PBEsol gives 4H-GeC (P63mc) (-4.5% uniaxial strain along [0001], other dimensions held) an ε(0) of 11.
PBEsol gives monoclinic ordered In₀.₆Sc₀.₄N (C2/m) (ε_[001] = +2%, uniaxial) a hole effective mass (harmonic mean over directions) of 0.447 m₀, an elastic strain energy of 4.679 meV/atom and a longitudinal stress in uniaxial tension (+) or compression (−) of 6.443 GPa.
r2SCAN+rVV10 predicts that monoclinic MoSSe₃Ti (Pm) has an average volume per atom of 20 Å³ per atom.
r2SCAN+D4 gives monoclinic AuSbSe (C2/m) (at a pressure of 6 GPa) a N(E) within ~0.2 eV of EF of 0.274 states/eV per atom.
MACE-MPA-0 (machine-learned potential) gives monoclinic As₄Ga₂MgSr₂ (C2/m) a lowest ω_opt(Γ) (< 0 if imaginary) of 34.37 cm-1.
HISS gives triclinic C₆H₄F₈N₂O₆ (P1̄) a calculated minimum direct band gap of 7.363 eV.
r2SCAN predicts that triclinic ordered Hf₃Te₀.₇₅S₀.₂₅ (P1) (ε_biax = +2.4% in the (001) plane) has a first-shell Hf bond distance (max.) of 3.665 angstrom and a strain perpendicular to the (001) plane of -1.645 %.
PBEsol gives Be2Ge2P3As (C2) a hole effective mass (harmonic mean over directions) of 0.242 m₀, a shear modulus (VRH average) of 62.31 GPa, an E_Hill of 150.6 GPa, a Poisson's ratio νH in the Hill approximation of 0.208 and a vL (polycrystal) of 6.619 km s⁻¹.
rVV10 predicts that triclinic C₄H₈N₁₀O₈ (P1̄) (remark: doubtful) has an average electron effective mass of 4.46 m₀.
r2SCAN+rVV10 gives NaCaLuH6 (P-6) (+1.6% biaxial strain in the (11-20) plane, other dimensions held) an average electron effective mass of 1.05 m₀.
r2SCAN gives tetragonal HfPt₈ (I4/mmm) a N(E) within ~0.2 eV of EF of 0.885 states/eV per atom.
r2SCAN+SOC gives YScNb2Si2 (Ima2) (remark: doubtful: it includes the strain energy of another functional's geometry) a ΔHf of -0.7 eV/atom.
HSE12s gives rhombohedral As₄Ga₇P₂Sb (R3m) a calculated energy gap of 0.6 eV.
r2SCAN predicts that orthorhombic disodium disulfide (NaS) (Cmce) (under +2.25% shear between [100] and [010]) (remark: doubtful: it relaxed to a cell whose proportions differ from the given one's by over 8%) has an average electron effective mass of 0.64 m₀.
TASK predicts that monoclinic MnPtS₃Se (Cm) has a maximum local spin moment of 3.583 Bohr magnetons.
MACE-MPA-0 (machine-learned potential) predicts that orthorhombic CoMnTi₄ (Cmmm) has a shear modulus (VRH average) of 44.56 GPa, an E_Hill of 121.4 GPa, a Poisson's ratio νH in the Hill approximation of 0.362, a vL (polycrystal) of 5.901 km s⁻¹, a transverse elastic wave velocity in the polycrystal of 2.747 km s⁻¹ and a Debye temperature from elastic wave velocities of 379.4 K.
PBEsol predicts that orthorhombic Ir₅Ta₃Ti₃W (Cmm2) (at a pressure of 2.5 GPa) has a N(E) within ~0.4 eV of EF of 0.657 states/eV per atom.
r2SCAN predicts that tetragonal ordered Fe₃Ga₀.₅In₀.₅ (P4/mmm) has a ΔHf of 0.0 eV/atom.
rev-vdW-DF2 gives monoclinic CaI₃In (P2₁/m) (remark: doubtful: it includes the strain energy of another functional's geometry) a relative energy vs. the R3m polymorph of -63.13 meV/atom.
r2SCAN gives orthorhombic Al₂GaGeRhSc₃Sn (Ima2) a N(E) within ~0.4 eV of EF of 0.333 states/eV per atom and an energy relative to the ordered Pm structure of 1.614 meV/atom.
PET-MAD-S 1.6 (machine-learned potential) predicts that Hf2Se3 (R-3) has an elastic stiffness constant C44 of 60.98 GPa, a Poisson's ratio νH in the Hill approximation of 0.228, a vL (polycrystal) of 4.048 km s⁻¹, a transverse elastic wave velocity in the polycrystal of 2.402 km s⁻¹ and a Debye temperature from elastic wave velocities of 278.4 K.
PBEsol gives Ti3TaCo4Al4 (Pmm2) (+1% biaxial strain in the (001) plane, other dimensions held) a N(E) within ~0.4 eV of EF of 1.037 states/eV per atom, an elastic strain energy of 3.029 meV/atom and a mean biaxial stress (tension positive) of 3.403 GPa.
rev-vdW-DF2 gives monoclinic NbSe₄Zr (P2/m) (ε_[001] = -3%, uniaxial) an average volume per atom of 23 Å³ per atom.
PBEsol predicts that orthorhombic Al₄CuNi₃ (Pmmm) (cell parameters taken from Pt₃CuAl₄) has a calculated energy gap of 0.0 eV.
HSE06 predicts that tetragonal C₂La₃Si₂ (I4/mmm) has an average volume per atom of 21 Å³ per atom.
r2SCAN+D3(BJ) predicts that C12H8AuN5O3 (C2) (-1.5% biaxial strain in the (001) plane) has a lattice parameter a of 25.82 angstrom, a b lattice parameter of 6.896 angstrom, a unit cell dimension c of 3.604 angstrom, a volumetric mass density of 2.418 g/cm3, a mean nearest-neighbour distance of 1.187 angstrom and a smallest first-neighbour distance of carbon of 1.080 angstrom.
r2SCAN+rVV10 predicts that SnPb3O6 (R3) has an elastic stiffness constant C33 of 33.92 GPa, an elastic stiffness constant C44 of 26.03 GPa and a Poisson's ratio νH in the Hill approximation of 0.288.
PBEsol predicts that trigonal As₂CdCuLu (P3m1) has a lowest ω_opt(Γ) (< 0 if imaginary) of 58.71 cm-1.
BEEF-vdW gives tetragonal Co₂Fe₅Ni (I4/mmm) a magnetic moment per atom of 2.2 μ_B/atom.
mBEEF predicts that tetragonal ordered In₀.₄Ga₀.₂Al₀.₄As (I4̄m2) has an average electron effective mass of 0.07 m₀.
r2SCAN predicts that K4Na2PBi (P-6m2) has a Debye temperature from elastic wave velocities of 199.3 K.
AM05 predicts that tetragonal CrPPt₄Rh (P4/mmm) (remark: doubtful: it includes the strain energy of another functional's geometry) has a ΔHf of -0.3 eV/atom.